When the coherent interface of Al(111) with Ti-terminated TiN(111) (surface cell ratio 1:1, misorientation 0°, ε1 = -5.6% and ε2 = -5.6% in TiN) is calculated with r2SCAN+rVV10 (remark: not checked against measurements; an idealized interface; the partner is strained, as a thick film wouldn't be), the work of cleaving inside the Al, leaving its interfacial layer attached is 2.26 J/m^2. We ran harmonic transition-state theory on RPBE//rev-vdW-DF2 on the reaction Ti(N(CH3)2)2Cp(NH)* + H* → Ti(N(CH3)2)Cp(NH)* + HN(CH3)2* on N/Ti-terminated TiN(100) and found that its log10 of the forward rate coefficient in s⁻¹ per surface site at 200 °C, for unit coverages of the reactants is 0.7, its log10 of the forward rate coefficient in s⁻¹ per surface site at 300 °C, for unit coverages of the reactants is 2.8, its log10 of the forward rate coefficient in s⁻¹ per surface site at 400 °C, for unit coverages of the reactants is 4.2 and its log₁₀(k_−1/s⁻¹), reverse step, per site with θ = 1 for each reacting adsorbate, T = 300 °C is -10.9. We ran ωB97X-D3(BJ) on gaseous LiI (name: lithium iodide) and found that its zero point energy (ZPE) is 0.033 eV and its harmonic vibrational frequency is 528 1/cm. When the reaction C6H9* + H2O → hexyne + OH* at a full inhibitor layer of 3-hexyne (bound by hexyne → C6H9* + ½ H2; 3.3 per nm²) on clean Mo(110) (10 Pa gas pressure, 1.54 nm² cell) is calculated with transition-state theory on rev-vdW-DF2//r2SCAN+rVV10 (remark: r2SCAN+rVV10 missed its lab check on layers' densities and losses; the loss may only thin the layer), the log10(net TOF / s⁻¹) at 150 °C, without competing reactions is -5.4, the log10(net TOF / s⁻¹) at 250 °C, without competing reactions is -2.8, the log10(net TOF / s⁻¹) at 350 °C, without competing reactions is -1.1 and the log10(net TOF / s⁻¹) at 450 °C, without competing reactions is 0.0. When Hf0.5Zr0.5O2:Gd (6.25 cat%) in the monoclinic P21/c phase with compensating V_O on 1.56% of sites (fully relaxed Hf15Zr15Gd2O63 supercell, one special quasi-random structure) is calculated with PBEsol (remark: not checked against measurements), the relative energy (polar Pca2_1 phase = 0) is -43.5 meV per formula unit. When CHCHC adsorbed on HfN(100) exposing both Hf and N atoms is calculated with r2SCAN+rVV10//rev-vdW-DF2 (remark: the same calculation in rev-vdW-DF2 missed its lab check; the program warned about an electronic state), the ΔE_form (ref. CH4(g) and H2(g)) is 4.42 eV. We ran ωB97M-V//ωB97X-D3(BJ) on gaseous NHBr⁺ (cation of: bromohydridonitrogen) (remark: a ground state's spin is unsure) and found that its multiplicity of the most stable spin state is 3. We ran PBEsol ΔSCF on r2SCAN+rVV10 geometries on an N atom (bonded to 2 C and Hf; one of 2 alike) of intact adsorbed Hf(NMe2)4 on bare C54-TiSi2(001) (coverage 0.64 per nm²) (remark: not checked against measurements; the thin slab distorts; the surface is metastable, as it has a lower form) and found that its N 1s core-level shift relative to N bonded to 2 C and Hf in gas-phase Hf(NMe2)4 (adsorbate-free surface's work function added) is -0.90 eV. When SiC (space group P63mc) (4H structure, compressive strain applied along [2-1-10], other strain components free to relax) is calculated with r2SCAN, the separation of the silicon–carbon neighbours most extended by the load at 0% applied compressive strain is 1.882 Å, the separation of the silicon–carbon neighbours most extended by the load at 0.8% applied compressive strain is 1.882 Å, the separation of the silicon–carbon neighbours most extended by the load at 2% applied compressive strain is 1.880 Å, the separation of the silicon–carbon neighbours most extended by the load at 4% applied compressive strain is 1.877 Å, the separation of the silicon–carbon neighbours most extended by the load at 6% applied compressive strain is 1.874 Å and the separation of the silicon–carbon neighbours most extended by the load at 8% applied compressive strain is 1.869 Å. When one H atom captured by the O monovacancy in IrO2 (space group P42/mnm) (3 Ir and 1 O around the hydrogen atom) is calculated with r2SCAN, the net Bader charge of hydrogen is -0.27 e and the V_Bader(H) is 5.0 Å3. When thermal ALD of Al3Ti on Al-terminated Al3Ti(110) from TiI4, then AlH3(N(CH3)3) (doses: 10 Pa for 2 s then 100 Pa for 10 s, with 5 s purges) is calculated with a mean-field microkinetic model on r2SCAN+rVV10//rev-vdW-DF2 (worse than guessing on published processes) (remark: this model missed its lab check; some by-products' volatility is assumed; saturation is unsure, as dense layers rebuild the surface; the cycles deposit an excess of the co-reactant's metal, off the film's composition; the amount may depend on the film's assumed reach; the co-reactant alone keeps depositing its own metal; the outcome rests on a by-product's vapour pressure, which is very unsure), the net Al GPC at 200 °C is 9.5e+06 atoms/nm² and the net Ti GPC at 200 °C is 5.3 atoms/nm². We ran ωB97X-D3(BJ) on gaseous Al(acac)⁺ (doublet, cation of: (acetylacetonato)aluminium) and found that its center–ligand internuclear distance R(Al–O) is 1.754 Å and its O–Al–O interatomic angle is 99 °.